First-principles data

Sr5As2 (space group C2/c) was studied in r2SCAN+rVV10, where its distance between the nearest strontium and arsenic atoms equals 3.14 Å. trigonal Ag1 Ba1 F6 Sc1 (space group No. 163) was studied in DFT-r2SCAN, where its distance between the nearest scandium and fluorine atoms equals 2.02 Å, its distance between the nearest silver and fluorine atoms equals 2.45 Å and its distance between the nearest barium and fluorine atoms equals 2.62 Å. Within DFT-r2SCAN, triclinic Ag1 Cl6 Na2 Pd1 (space group No. 1) is found to have a distance between the nearest palladium and chlorine atoms of 2.37 Å, a distance between the nearest silver and chlorine atoms of 2.53 Å and a distance between the nearest sodium and chlorine atoms of 2.73 Å. Within DFT-r2SCAN, tetragonal Au5 Ca1 In1 (space group No. 119) is found to have a distance between the nearest gold and indium atoms of 2.72 Å, a nearest-neighbour Au–Au distance of 2.81 Å and a distance between the nearest calcium and gold atoms of 3.09 Å.